First-principles data

HSE06-D3(BJ)//r2SCAN+rVV10 run on α-cristobalite SiO2(101) with 4.9 single silanols per nm², reaction O-Mg(C5H5)* + H2O2 → O-Mg(OOH)* + CpH (co-reactant's ligand exchange; following O-H* + MgCp2 → O-Mg(C5H5)* + CpH; the grafted Mg is bonded to one O and one OH of the surface), 1.63 nm² cell finished: computed electronic gap of the thin slab model with its surface states prior to the reaction step = 4.79 eV, highest occupied level of the slab relative to the vacuum level before the reaction = -6.38 eV, lowest unoccupied energy level of the starting slab with respect to vacuum = -1.58 eV, computed band gap Eg of the thin slab with surface states at the transition-state geometry = 5.22 eV, computed post-reaction bandgap of the thin slab with surface states included and any volatile product desorbed = 6.02 eV, position of the slab's highest filled level on the vacuum scale following the reaction and release of any volatile product = -7.68 eV
HSE06-D3(BJ)//r2SCAN+rVV10 run on a-Si₃N₄ with 4.3 NH₂/nm² and 4.3 NH/nm², etch step (*N)2SiF2 + HCl(g) → (*N)SiClF2 + *NH (HCl breaking the Si-N back bond; once the site has reacted with 1 HF), attack on the 1.71 Å bond of the Si with pre-reaction bonds to F (1.59, 1.60 Å) and N (1.71, 1.73 Å), in a cell of 1.16 nm² (remark: one patch of a glass that a learned potential made; one site of one small amorphous model; the surface is metastable, as it has a lower form) finished: computed thin-slab bandgap (before the etch step, surface states included) = 4.60 eV, highest occupied level of the slab relative to the vacuum level before reaction = -5.65 eV, pre-reaction lowest unoccupied energy level of the slab with respect to vacuum = -1.05 eV
HSE06-D3(BJ)//r2SCAN+rVV10 run on Si(111), with one H on each top Si atom, etch step (*Si)3Si• + CF3I(g) → (*Si)3SiI + CF3(g) (the dangling bond taking I from CF3I), 1.15 nm² cell (remark: for a side route, as the step probably has no barrier; its k-points omit Γ, so the gap may be too wide) finished: computed energy gap Eg of the thin slab with its surface states at the transition state = 1.03 eV
HSE06-D3(BJ)//r2SCAN+rVV10 run on 4H-SiC(112̄0) with hydrogen surface termination, neutral O atom on C's site, simulation box cross-sectional area: 1.07 nm2 (remark: its k-points omit Γ, so the gap may be too wide; the dopant has lost some of that site's bonds) finished: computed gap of the thin slab with its surface states (with O in the third atomic layer) = 2.97 eV, highest occupied level of the slab (with O in the third atomic layer, relative to vacuum) = -4.68 eV, lowest unoccupied level of the slab (with O in the third atomic layer, relative to vacuum) = -1.71 eV
HSE06-D3(BJ)//r2SCAN+rVV10 run on hydroxylated monoclinic HfO₂(1̄11) surface bearing 2.3 terminal OH, 2.3 bridging OH and 2.3 H₂O per nm², reaction O-H* + SiCl4 → O-SiCl3* + HCl (first ligand exchange), simulation box cross-sectional area: 1.31 nm2 finished: computed electronic gap of the thin slab model with its surface states prior to the reaction step = 5.84 eV, highest occupied level of the slab relative to the vacuum level before the reaction = -7.30 eV, lowest unoccupied energy level of the starting slab with respect to vacuum = -1.46 eV
r2SCAN+rVV10 run on amorphous InGaZnO₄ surface with 6.9 OH groups per square nanometer, reaction OH* + AcOH → OAc* + H2O (surface group's replacement), simulation box cross-sectional area: 1.16 nm2 (remark: one patch of a glass that a learned potential made) finished: computed electronic gap of the thin slab model with its surface states prior to the reaction step = 1.87 eV, computed band gap Eg of the thin slab with surface states at the transition-state geometry = 1.87 eV, computed post-reaction bandgap of the thin slab with surface states included and any volatile product desorbed = 1.83 eV
r2SCAN+rVV10 run on clean (110) face of SnO₂ in the tetragonal rutile structure, etch step *OH + *OH → *O + H2O(g) (H2O forming from OH and a neighbouring OH; once the site has reacted with 2 HF), simulation box with 1.29 nm² in-plane area (remark: sensitive to the slab's thickness) finished: computed energy gap Eg of the thin slab with its surface states at the transition state = 1.38 eV, computed HOMO–LUMO gap of the thin slab after the step (including surface states, any gaseous product removed) = 1.31 eV
r2SCAN+rVV10 run on Si₀.₅Ge₀.₅(100)(2×1) with two H per dimer (one on each atom), etch step H(g) → H (on the site's neighbour Si), with the surface's Si-Si parted (the first reaction of H• near the Ge-Si back bond of (*Ge)(*Si)(*SiH)GeH), near the site: one Si that starts bonded to Si at 2.34, Si at 2.36, Si at 2.39 and Ge at 2.40 Å, 1.22 nm² cell (remark: its k-points omit Γ, so the gap may be too wide; one random arrangement of the alloy) finished: computed thin-slab bandgap (before the etch step, surface states included) = 1.68 eV, computed gap between the highest occupied and lowest unoccupied levels of the thin slab with adsorbed products, including surface states = 0.79 eV
HSE06-D3(BJ)//r2SCAN+rVV10 run on H-terminated Ge(100)-(2×1) (one H per dimer atom), etch step (*Ge)2Ge(OH)2 + H2O(g) → (*Ge)Ge(OH)3 + *GeH (H2O breaking the Ge-Ge back bond; once the site has reacted with 1 H2O), simulation box with 1.28 nm² in-plane area (remark: its k-points omit Γ, so the gap may be too wide) finished: computed thin-slab bandgap (before the etch step, surface states included) = 1.81 eV, highest occupied level of the slab relative to the vacuum level before reaction = -5.14 eV, pre-reaction lowest unoccupied energy level of the slab with respect to vacuum = -3.34 eV, computed energy gap Eg of the thin slab with its surface states at the transition state = 1.72 eV, computed gap between the highest occupied and lowest unoccupied levels of the thin slab with adsorbed products, including surface states = 1.86 eV
r2SCAN+rVV10 run on clean (110) facet of In₀.₅Ga₀.₅As, etch step CHF3(g) → CHF2 (on 1 As) + F (on 1 Ga) (CHF3 breaking its C-F bond), simulation box with 1.46 nm² in-plane area (remark: its k-points omit Γ, so the gap may be too wide; the alloy is an ordered stand-in) finished: computed thin-slab bandgap (before the etch step, surface states included) = 1.64 eV, computed energy gap Eg of the thin slab with its surface states at the transition state = 1.63 eV, computed gap between the highest occupied and lowest unoccupied levels of the thin slab with adsorbed products, including surface states = 1.62 eV
HSE06-D3(BJ)//r2SCAN+rVV10 run on hydroxylated α-Al₂O₃(0001), with 15.3 bridging OH per nm², reaction O-H* + SnCl4 → O-SnCl3* + HCl (first ligand exchange), simulation box cross-sectional area: 1.37 nm2 finished: computed electronic gap of the thin slab model with its surface states prior to the reaction step = 5.65 eV, highest occupied level of the slab relative to the vacuum level before the reaction = -6.32 eV, lowest unoccupied energy level of the starting slab with respect to vacuum = -0.67 eV, computed post-reaction bandgap of the thin slab with surface states included and any volatile product desorbed = 5.35 eV, position of the slab's highest filled level on the vacuum scale following the reaction and release of any volatile product = -7.90 eV, vacuum-aligned lowest empty level of the slab after reaction and purge of any gaseous product = -2.55 eV
HSE06-D3(BJ)//r2SCAN+rVV10 run on a-Si₂N₂O with coverages of 1.7 nm⁻² for NH₂, 3.4 nm⁻² for OH and 3.4 nm⁻² for NH, etch step (*N)(*O)2SiF + HF(g) + HF(g) → (*N)(*O)SiF2 + *OH + HF(g) (HF breaking the Si-O back bond, with a second HF as the proton's relay), initial d(Si–F) = 1.59 Å, d(Si–O) = 1.62 and 1.62 Å, d(Si–N) = 1.70 Å at the reacting Si, cleaved bond 1.62 Å, cell area 1.18 nm² (remark: one patch of a glass that a learned potential made; one site of one small amorphous model; the surface is metastable, as it has a lower form) finished: computed thin-slab bandgap (before the etch step, surface states included) = 5.27 eV, highest occupied level of the slab relative to the vacuum level before reaction = -6.69 eV, pre-reaction lowest unoccupied energy level of the slab with respect to vacuum = -1.42 eV, computed energy gap Eg of the thin slab with its surface states at the transition state = 5.34 eV